compound, space group, method, remark, ΔEf [eV/atom]
RuAgCu2, P2/m, PBEsol, -, 0.3
CsNa2VO4, I-42m, RPA@r2SCAN, -, -2.3
Hg5ZnS2Te4, P3m1, r2SCAN, -, -0.2
InAl3BP5, Cm, HSE06, -, -0.4
SrPbLa2CoTe2O12, R3, PBEsol, -, -2.0
Ni2Ru2Al5Si3, Fmm2, r2SCAN, -, -0.4
Ni2Ag3, I4/mmm, HSE06, doubtful: the cell isn't fully relaxed, 0.1
RuPtPdSi3, P4mm, LAK, doubtful: it includes the strain energy of another functional's geometry, -0.2
Pb4SnSTe2Se2, C2/m, HSE06, doubtful: it includes the strain energy of another functional's geometry, -0.5
PuGa, R-3m, LDA, not the ground state; doubtful: it relaxed to a cell whose proportions differ from the given one's by over 8%, -0.4
Hf2MoC2N, Imm2, r2SCAN+SOC, -, -1.0
Mg3LaHf2, P4/mmm, mBEEF, -, 0.1
ScSi2, Fm-3m, PET-OMat-S (machine-learned potential), -, 0.1
SnAsO4F, C2/m, PBEsol, -, -1.6
Ti3Sn, Pm-3m, PBEsol, -, -0.3
VS2, Fmm2, LDA, doubtful: it includes the strain energy of another functional's geometry, -1.0
Ti8Ni, I4/mmm, BLYP, doubtful: it includes the strain energy of another functional's geometry, 0.0
LiBi2NbSe6, C2/m, PBEsol, -, -0.5
Mn3Fe2Co2, R3m, PBEsol, -, 0.0
Ca2Pb3O8, C2/m, TM, doubtful: it includes the strain energy of another functional's geometry, -1.6
CaSrPBr, R3m, HSE06, -, -1.7
W3TiC2Ge2, P3m1, rMS-RPBEl, -, -0.1
Nb8Al, I4/mmm, PET-OMAD-S (machine-learned potential), -, 0.0
Hf2N, I41/amd, rSCAN, doubtful: it includes the strain energy of another functional's geometry, -1.4
Hf2Al, Cmcm, MACE-MPA-0 (machine-learned potential), -, -0.2
Ti2MnIr2PdGa2, P-4m2, PBEsol, -, -0.7
Hf2N2Se, P-3m1, optB86b-vdW, -, -1.8
Ba5YO6, C2/m, MACE-MPA-0 (machine-learned potential), -, -2.7
RbCuInF6, P-31c, SevenNet-0 (machine-learned potential), -, -2.2
Fe3Pt, P2/m, PBEsol, -, 0.0
Au4MnTe4, I-42m, HSE06, -, -0.2
InGaAlN3, I4mm, PET-MAD-S 1.6 (machine-learned potential), -, -0.4